{"formula": "TiAsCl", "sg": "P3m1", "case": "biaxial ε_∥ = -1%, (0001) plane", "xc": "PBE+D3(BJ)", "unit cell dimension a [Å]": 3.422, "lattice parameter c [Å]": 5.941, "D_calc [g/cm^3]": 4.362, "mean nearest-neighbour (NN) spacing [Å]": 2.494, "minimum first-shell coordination distance d_min of As [Å]": 2.472, "longest As bond length in the first coordination shell [Å]": 2.472}
{"formula": "TaZrV2Si4 (tantalum zirconium vanadium silicide)", "sg": "Pmm2", "xc": "PET-OMat-S (machine-learned potential)", "lowest zone-center optical phonon frequency (negative if imaginary) [cm⁻¹]": 48.53}
{"formula": "LaInO3 (lanthanum indium oxide)", "sg": "P3m1", "xc": "DFT-PBEsol", "remark": "doubtful", "hole conductivity effective mass (directional harmonic mean) [m_0]": 3.106}
{"formula": "PtHgIn", "sg": "P3m1", "case": "-3.6% biaxial strain in the (0001) plane", "xc": "CHGNet 0.3.0 (machine-learned potential)", "strain energy E_s [meV/atom]": 7.331, "direction-averaged in-plane stress σ_ip (positive for tension) [GPa]": -1.435}
{"formula": "GdOsB4 (gadolinium osmium boride)", "sg": "Pbam", "xc": "PBE+U", "V/N [A^3/atom]": 10}
{"formula": "Mg5Zn2O7 (magnesium zinc oxide)", "sg": "I4/mmm", "xc": "DFT-PBE", "enthalpy of formation [eV/atom]": -2.3}
{"formula": "Hf5AlSiC3", "sg": "R3m", "xc": "DFT-PBEsol", "V/N [A^3/atom]": 15}
{"formula": "AuGaSSe", "case": "sheet, at the lattice parameters of InGaSSe", "xc": "DFT-PBEsol", "calculated band gap [eV]": 0.0}
{"formula": "intermetallic YFeCu", "sg": "Imma", "case": "biaxial ε_∥ = -2%, (001) plane", "xc": "CHGNet 0.3.0 (machine-learned potential)", "V/N [A^3/atom]": 16}
{"formula": "CsICl2", "sg": "R-3m", "xc": "DFT (LDA)", "lowest zone-center optical phonon frequency (negative if imaginary) [cm⁻¹]": 53.67, "one-third of the trace of the high-frequency dielectric tensor": 3.903, "static refractive index n(0) averaged over directions": 1.976, "birefringence n_∥ − n_⊥ relative to the optic axis": 0.510, "measured": "refractive index = 1.637 (at 589 nm, in the basal plane)"}
{"formula": "PtFeBO4", "sg": "Pnma", "xc": "DFT-r2SCAN", "calculated band gap on the k-point mesh, which may exceed the true gap (0 if below 0.1 eV) [eV]": 0.76}
{"formula": "Co2PdNiGe4 (cobalt palladium nickel germanide)", "sg": "Pm", "case": "+2% strain applied along the [010] axis", "xc": "PET-OMat-S (machine-learned potential)", "V/N [A^3/atom]": 14}
{"formula": "Bi2Te3 (bismuth telluride)", "sg": "R-3m", "case": "biaxial ε_∥ = -0.8%, (0001) plane", "xc": "DFT (LDA)", "strain energy E_s [meV/atom]": 0.935, "direction-averaged in-plane stress σ_ip (positive for tension) [GPa]": -0.570}
{"formula": "intermetallic ScMnCo", "sg": "Amm2", "case": "+2% biaxial (100) strain at constant perpendicular cell length", "xc": "r2SCAN+rVV10", "density of states N(E) averaged over approximately E_F ± 0.4 eV [states/eV per atom]": 0.773, "spin polarisation in the vicinity of the Fermi level [%]": -24.98, "largest atomic spin magnetic moment [Bohr magnetons]": 3.116}
{"formula": "WReSSe3", "sg": "P3m1", "case": "P = 1 GPa", "xc": "r2SCAN+rVV10", "density of states N(E) averaged over approximately E_F ± 0.2 eV [states/eV per atom]": 0.411, "spin polarisation in the vicinity of the Fermi level [%]": 54.76, "largest atomic spin magnetic moment [Bohr magnetons]": 0.770}
{"formula": "Co2P", "sg": "Fm-3m", "case": "on the lattice of Ir2P", "xc": "DFT-PBE", "remark": "doubtful", "density of states N(E) averaged over approximately E_F ± 0.2 eV [states/eV per atom]": 0.850}
{"formula": "Ga8Te2Se3S3", "sg": "P3m1", "xc": "PBE+D3(BJ)", "remark": "doubtful: the gap is so narrow that the bands may be inverted", "average electron effective mass [m_0]": 0.12}
{"formula": "InGa3Al2As6 (indium gallium aluminum arsenide)", "sg": "Cm", "xc": "WC", "calculated minimum direct band gap [eV]": 0.519}
{"formula": "perovskite KMgF3", "sg": "Pm-3m", "case": "+1.5% strain applied along the [110] axis", "xc": "PBE+D4", "strain energy E_s [meV/atom]": 0.989, "σ_uniaxial (tensile > 0) [GPa]": 1.565}
{"formula": "ReSeTe", "sg": "P-6m2", "xc": "PBE+D3(BJ)", "net spin moment [μ_B/atom]": 0.1}
{"formula": "intermetallic NiCoPtAl3", "sg": "P4mm", "case": "at the lattice parameters of RhCoPtAl3", "xc": "DFT-PBE", "density of states N(E) averaged over approximately E_F ± 0.2 eV [states/eV per atom]": 0.502, "spin polarisation in the vicinity of the Fermi level [%]": -8.66, "largest atomic spin magnetic moment [Bohr magnetons]": 0.608}
{"formula": "BiAs", "sg": "F-43m", "xc": "DFT-PBE", "V/N [A^3/atom]": 38}
{"formula": "Co15Al4", "sg": "P4/mmm", "xc": "DFT-PBEsol", "V/N [A^3/atom]": 11}
{"formula": "Mo2FeB2 (molybdenum iron boride)", "sg": "P4/mbm", "case": "+2% strain applied along the [100] axis", "xc": "DFT-PBEsol", "net spin moment [μ_B/atom]": 0.4}
{"formula": "Bi2Ga2As3Br3", "case": "sheet, at the lattice parameters of Bi2In2As3Br3", "xc": "r2SCAN+rVV10", "remark": "doubtful", "ionisation energy [eV]": 5.9}
{"formula": "In2Te2S", "sg": "R3m", "xc": "rev-vdW-DF2", "enthalpy of formation [eV/atom]": -0.4}
{"formula": "NbW3Se8", "sg": "Imm2", "case": "-3% uniaxial strain along [001]", "xc": "optB88-vdW", "remark": "doubtful", "density of states N(E) averaged over approximately E_F ± 0.4 eV [states/eV per atom]": 0.277}
{"formula": "ScInAl2N4 (scandium indium aluminum nitride)", "sg": "I-4", "case": "biaxial ε_∥ = -1%, (001) plane", "xc": "DFT (LDA)", "strain energy E_s [meV/atom]": 1.443, "direction-averaged in-plane stress σ_ip (positive for tension) [GPa]": -1.926}
{"formula": "Ga2AlP3 (gallium aluminum phosphide)", "sg": "P3m1", "case": "-1% strain applied along the [0001] axis", "xc": "PBE0@PBE", "calculated band gap [eV]": 2.8}
{"formula": "Ta3Nb5P8", "sg": "P3m1", "xc": "DFT-PBE", "remark": "doubtful: it includes the strain energy of another functional's geometry", "enthalpy of formation [eV/atom]": -1.0}
{"formula": "SiGeO4", "sg": "Cmmm", "xc": "GW (G₀W₀@PBE)", "calculated band gap [eV]": 4.7}
{"formula": "rock-salt InN", "sg": "Fm-3m", "xc": "optB88-vdW", "density of states N(E) averaged over approximately E_F ± 0.2 eV [states/eV per atom]": 0.020, "isotropic shear modulus μ (Hill approximation) [GPa]": 96.17, "Young's modulus (Voigt–Reuss–Hill average) [GPa]": 240.8, "C11 [GPa]": 258.2, "C12 [GPa]": 113.4, "C44 [GPa]": 116.3}